Calculated properties

When Pc Ag2ZnSiS4(010) on C2/c BiVO4(110), fit 2 is calculated with r2SCAN+rVV10, the separation work is 0.506 J/m², the shortest nearest-neighbour distance across the interface is 1.97 Å and the interface dipole potential is 1.11 eV.
We ran r2SCAN+rVV10 on P-3m1 PtS2(0001) on Pnma MoO3(100) and found that its separation work is 0.194 J/m², its shortest nearest-neighbour distance across the interface is 2.98 Å and its interface dipole potential is -0.829 eV.
When trigonal ZrSe$_{2}$ (0001) on a hexagonal MoSe$_{2}$ (0001) substrate is calculated with r2SCAN+rVV10, the separation work is 0.288 J/m², the shortest nearest-neighbour distance across the interface is 3.54 Å and the interface dipole potential is 0.170 eV.
When rhombohedral Pd$_{20}$Te$_{7}$ (01$\bar{1}$2) on an orthorhombic MgB$_{7}$ (010) substrate is calculated with r2SCAN+rVV10 (remark: this method failed a lab check: work of separation), the separation work is 2.77 J/m².
We ran r2SCAN+rVV10 on cubic Au (111) on a tetragonal Pd$_{4}$Se (100) substrate and found that its separation work is 2.97 J/m², its shortest nearest-neighbour distance across the interface is 2.66 Å and its contact potential difference (CPD) is 0.372 eV.
When I41/amd Mo2N(001) on I4/m Ba2CaWO6(110) is calculated with r2SCAN+rVV10 (remark: this method failed a lab check: work of separation), the separation work is 2.89 J/m².
When I41/amd Sn(100) on R-3m CuRhO2(01-12) is calculated with r2SCAN+rVV10 (remark: this method failed a lab check: work of separation), the separation work is 1.75 J/m².
When cubic TiN (100) on an orthorhombic BaAg$_{2}$ (011) substrate is calculated with r2SCAN+rVV10, the separation work is 0.899 J/m², the shortest nearest-neighbour distance across the interface is 2.31 Å and the contact potential difference (CPD) is 0.599 eV.
We ran r2SCAN+rVV10 on monoclinic Pb$_{2}$O$_{3}$ (10$\bar{1}$) on a monoclinic La$_{2}$Si$_{2}$O$_{7}$ (001) substrate and found that its separation work is 1.33 J/m², its shortest nearest-neighbour distance across the interface is 2.33 Å and its interface dipole potential is 0.342 eV.
We ran r2SCAN+rVV10 on Pnma PdSi(111) on R-3m YOF(0001) (remark: this method failed a lab check: work of separation) and found that its separation work is 0.435 J/m².
We ran r2SCAN+rVV10 on F-43m InSb(110) on Fm-3m Mg2Sn(110) and found that its separation work is 1.18 J/m², its shortest nearest-neighbour distance across the interface is 2.87 Å and its interface dipole potential is 0.263 eV.
We ran r2SCAN+rVV10 on orthorhombic SiS$_{2}$ (100) on a hexagonal BeO (0001)A substrate and found that its separation work is 0.683 J/m², its shortest nearest-neighbour distance across the interface is 1.66 Å and its interface dipole potential is 0.646 eV.
When orthorhombic Ca$_{2}$Sn (100) on a hexagonal ZnO (10$\bar{1}$0) substrate is calculated with r2SCAN+rVV10, the separation work is 1.72 J/m², the shortest nearest-neighbour distance across the interface is 2.23 Å and the interface dipole potential is -1.51 eV.
When hexagonal Ti (0001) on a cubic TbAs (100) substrate is calculated with r2SCAN+rVV10, the separation work is 2.45 J/m², the shortest nearest-neighbour distance across the interface is 2.49 Å and the contact potential difference (CPD) is 0.712 eV.
We ran r2SCAN+rVV10 on hexagonal LaSeF (10$\bar{1}$0) on a cubic Si (110) substrate and found that its separation work is 0.739 J/m², its shortest nearest-neighbour distance across the interface is 1.67 Å and its interface dipole potential is -1.42 eV.
When the TaC (110)/Ru (0001) interface is calculated with r2SCAN+rVV10, the ideal work of separation (W$_{sep}$) is 5.15 J/m², the work of adhesion W$_{ad}$ (at most 2γ_metal) is 5.15 J/m², the wetting angle θ is 53.9 ° and the interfacial separation is 2.04 Å.